Calculated properties

According to r²SCAN, a neutral rhodium interstitial (Rh$_{i}$) in RhLa$_2$Ge in Amm2 (relative to the pure elements, supercell of 24 atoms) has a formation energy of 0.2 eV. At the DFT-LDA level, a neutral cadmium interstitial (Cd$_{i}$) in ordered Cd$_{0.6}$Hg$_{0.4}$Te in Cm (relative to the pure elements, supercell of 30 atoms) (remark: doubtful: it includes the strain energy of another functional's geometry) shows a formation energy of 0.5 eV. According to HSE, a neutral Zn-on-Mg antisite in Ca5MgZn2 in Fmmm (32-atom cell, from the pure elements) (remark: doubtful: it includes the strain energy of another functional's geometry) has a formation energy of -0.3 eV. At the GGA-PBEsol level, a neutral hydrogen interstitial (H$_{i}$) in GaBaNaF$_6$ in P312 (relative to the pure elements, supercell of 27 atoms) shows a formation energy of 2.4 eV. According to PET-OMAD-S (machine-learned potential), neutral antisite tantalum on the ruthenium sublattice (Ta$_{Ru}$) in RuTa$_3$ in Fm$\bar{3}$m (supercell of 32 atoms, under ruthenium-rich conditions) has a formation energy of 0.7 eV. According to vdW-DF-C09, neutral antisite cadmium on the lead sublattice (Cd$_{Pb}$) in SnCdPbS$_3$ in P3m1 (relative to the pure elements, supercell of 24 atoms) (remark: doubtful: it includes the strain energy of another functional's geometry) has a formation energy of 0.3 eV. According to GGA-PBEsol, a neutral Hf-on-Pd antisite in HfFe4Pd in F-43m (24-atom cell, from the pure elements) has a formation energy of -1.0 eV. At the MACE-MPA-0 (machine-learned potential) level, a neutral La-on-Pd antisite in La3Pd in Cmcm (24-atom cell, Pd-rich) shows a formation energy of 2.9 eV. According to GGA-PBEsol, a neutral cadmium monovacancy (V$_{Cd}$) in ordered Cd$_{0.25}$Hg$_{0.75}$Te in I$\bar{4}$2m (relative to the pure elements, supercell of 32 atoms) (remark: doubtful) has a formation energy of 1.9 eV. At the r2SCAN+rVV10 level, a neutral aluminum monovacancy (V$_{Al}$) (site 4 of 4) in Al$_4$Ga$_4$As$_7$Sb in Cm (relative to the pure elements, supercell of 32 atoms) (remark: doubtful: it includes the strain energy of another functional's geometry) shows a formation energy of 3.9 eV. According to r2SCAN+rVV10, a neutral selenium monovacancy (V$_{Se}$) (site 2 of 4) in Pt$_5$SSe$_4$Te$_5$ in P3m1 (relative to the pure elements, supercell of 45 atoms) has a formation energy of 1.4 eV. According to GGA-PBEsol, a neutral Ge vacancy (next to 3 Ge and 1 Sn) in SnSiGe2 in P3m1 (32-atom cell, from the pure elements) (remark: doubtful) has a formation energy of 2.2 eV. At the DFT-LDA level, a neutral Sc-on-Ir antisite in Sc3Ir2In3 in P-62m (24-atom cell, from the pure elements) (remark: doubtful: it includes the strain energy of another functional's geometry) shows a formation energy of 1.4 eV. At the BLYP level, neutral antisite calcium on the gold sublattice (Ca$_{Au}$) in BiAuCa in R$\bar{3}$m (relative to the pure elements, supercell of 24 atoms) (remark: doubtful: it includes the strain energy of another functional's geometry) shows a formation energy of 0.1 eV. According to r²SCAN, a neutral lanthanum monovacancy (V$_{La}$) in CoFeLaB$_2$ in I$\bar{4}$m2 (relative to the pure elements, supercell of 25 atoms) has a formation energy of 3.8 eV. According to rev-vdW-DF2, a neutral platinum monovacancy (V$_{Pt}$) (site 2 of 4) in CuPt$_7$Ca$_2$P$_3$ in I$\bar{4}$m2 (relative to the pure elements, supercell of 26 atoms) (remark: doubtful: it includes the strain energy of another functional's geometry) has a formation energy of 1.6 eV.